Computed values

Calculations on Cr1 Nb1 O6 Sr2 (space group Fm3̄m, no. 225) with rSCAN (remark: not the ground state) yield a largest spin moment on one atom of 2.742 μB.
With r²SCAN+rVV10, we obtain for Br substituting for S (next to 1 Pb, 3 Rb and 2 Th) in Rb2ThPbS4 (space group P2/m) (12.5% Br) a net spin moment of the cell of 1 μB and a largest spin moment on one atom of 0.200 μB.